compound  symmetry  case  method  result
VNbAl6  C2/m, monoclinic  at 8 GPa  DFT (PBEsol)  a 9.060 Å; lattice parameter b 3.716 Å; lattice parameter c 7.425 Å; ρ_calc 4.453 g cm⁻³; mean nearest-neighbour (NN) spacing 2.610 Å; avg. NN distance at the V site (12 neighbors) 2.707 Å
Sc4Co4Ge5Si2  I4/mmm, tetragonal  -  DFT (PBE)  a 13.14 Å; lattice parameter c 5.190 Å